First-principles data

## HfZr2S5Se (P3m1), As substituting for Se, 1 in 4
HSE06 hybrid DFT results
calculated gap between filled and empty levels: 0.000 eV

## Hf2ZrSnO8 (Pmmm), La dopant on a Hf site (site 1 of 2), site fraction 1/4
GGA-PBEsol results
calculated gap between filled and empty levels: 0.000 eV

## GeSn3O8 (Immm), P dopant on an O site (site 3 of 3), site fraction 1/16
PBE+D3 results
calculated gap between filled and empty levels: 0.127 eV

## KAlSb4 (Pnma)
GGA-PBEsol results
calculated gap between filled and empty levels: 0.134 eV

## Sn2S3Se (P3m1), V substituting for Sn (site 4 of 4), 1 in 12
DFT-LDA results
calculated gap between filled and empty levels: 0.000 eV

## SiGe7 (P3m1)
GFN1-xTB (tight binding) results
calculated gap between filled and empty levels: 0.094 eV

## HfPdSi (Pnma), Ag substituting for Pd, 1 in 8
GGA-PBE results
calculated gap between filled and empty levels: 0.000 eV

## Hf2GeSiO8 (I-4), N dopant on an O site (next to 1 Ge), 12.5% N substitution
HSE06@PBE results
calculated gap between filled and empty levels: 2.818 eV
net spin moment of the cell: 1 μB
largest spin moment on one atom: 0.278 μB

## Cd2Zn2S3Se (P3m1), neutral native Cd interstitial, 32-site supercell
GGA-PBE results
calculated gap between filled and empty levels: 0.000 eV

## In4SbAs3 (P-42m), under +3% of biaxial strain in the (001) plane
GGA-PBEsol results
calculated gap between filled and empty levels: 0.061 eV

## zirconium silicon telluride (P4/nmm), neutral native Te interstitial, 24-site supercell
GGA-PBEsol results
calculated gap between filled and empty levels: 0.000 eV

## KNaLi6Pb2O8 (P1)
PBE0 results
calculated gap between filled and empty levels: 3.591 eV

## In3Al3P2Sb4 (P3m1), neutral In vacancy (next to 3 P and 1 Sb), 36-atom cell
DFT-LDA results
calculated gap between filled and empty levels: 0.000 eV

## Bi7Sb (R3m), Ge substituting for Bi (site 2 of 3), 14.3% Ge
DFT-LDA results
calculated gap between filled and empty levels: 0.000 eV

## InAs (Imm2), Cd substituting for In, under +2.25% of biaxial strain in the (110) plane, 1 in 16
GGA-PBE results
calculated gap between filled and empty levels: 0.000 eV

## B2NP (R3m), C substituting for P, 1 in 7
GGA-PBEsol results
calculated gap between filled and empty levels: 0.000 eV